First-principles data

| Formula | Case | Functional | Remark | Energy of the proposed path's top relative to the gas-phase reactant [eV] |
|---|---|---|---|---|
| MoCl4* dissociation to MoCl3* + Cl* over Cl-precovered (8.1 nm⁻²), Si-terminated tetragonal MoSi2(112) | surface cell area 1.24 nm² | r2SCAN+rVV10//rev-vdW-DF2 | the same calculation in rev-vdW-DF2 missed its lab check on clean surfaces' barriers; the layer has a lower arrangement that the search missed; the surface itself rearranges; may include a further rebuilding of the surface; no saddle, and the path may rise further | 1.66 |